compound, space group, system, method, result
LiNbCoAl, F4̄3m, -0.8% axial strain in the [110] direction, DFT-HSE06, theoretical density 6.094 g cm⁻³; mean nearest-neighbor separation 2.534 Å; minimum first-shell distance around Co 2.532 Å; longest Co bond length in the first coordination shell 2.553 Å; mean transverse normal strain 0.184 %
Mo₂AsN, Pmm2, -, DFT-r2SCAN, theoretical density 8.842 g cm⁻³; mean nearest-neighbor separation 2.327 Å; lattice parameter a 2.993 Å; b-axis length 3.060 Å; lattice constant c 17.27 Å; ⟨d⟩ from the N site to its 6 NNs 2.243 Å